DFT results

formula  space group  system  method  energy relative to the unstrained cell [meV/atom]  mean in-plane stress, positive in tension [GPa]
rock-salt LaN  Fm-3m  +3% biaxial strain in the (001) plane  r2SCAN meta-GGA  21.93  5.959